First-principles data

Task: estimate the DFT (r2SCAN) result for the hydrogen-vacancy pair (H_i–Va_As) in zinc blende gallium arsenide (charge +2, atom: Ga with 3 As at 2.39 to 2.40 Å, 2.9 Å from the defect).
Answer: ground-state Bader charge of Ga 0.64 e and Δq_Bader(Ga) relative to the pristine bulk -0.03 e

Task: estimate the DFT (r2SCAN) result for the vacancy-magnesium pair (VN–MgGa) in hexagonal gallium nitride (charge +2, atom: Ga with 3 N at 1.87 Å, 2.3 Å from the defect).
Answer: ground-state Bader charge of Ga 1.47 e and Δq_Bader(Ga) relative to the pristine bulk -0.14 e

Task: estimate the r2SCAN on r2SCAN+rVV10 geometries result for a surface Ga atom (bonded to H and 3 O; 0.9 Å below the adsorbate-free surface's top heavy atom) beside reacted trisilylamine (split into H8NSi3 (on O) and H (on Ga)) on amorphous InGaZnO4 with 6.9 OH per nm² (coverage 0.86 per nm²) (remark: one small patch, and a learned potential made the glass; the surface is metastable, as it has a lower form; other products may be lower).
Answer: Bader charge on Ga in the ground state 1.64 e and QTAIM charge of Ga in the presence of the core hole, including the hole's charge 2.02 e

Q: What does DFT (r2SCAN) give for sodium at the gallium position (NaGa) in beta-gallium oxide (space group C2/m, monoclinic) (charge -2, on the Ga site with 6 O at 1.94 to 2.07 Å, atom: Ga with 6 O at 1.87 to 2.13 Å, 3.0 Å from the defect)?
A: The ground-state Bader charge of Ga is 1.99 e and the Δq_Bader(Ga) relative to the pristine bulk is -0.01 e.